Computed values

As measured, InP3O9 (phase not stated) has a band gap of 5.6 eV. With HSE06, we obtain for InP3O9 (Cc) a theoretical band gap of 6.62 eV. Calculations on Cs3Cr2Br7 (I4/mmm) with HSE06 yield a theoretical band gap of 0.20 eV. With HSE06, we obtain for SrSmCuSe3 (#63) (remark: 4f levels left out) a theoretical band gap of 1.78 eV. With r2SCAN+rVV10, we obtain for RbIn2AcCl6 (#146) a theoretical band gap of 3.63 eV.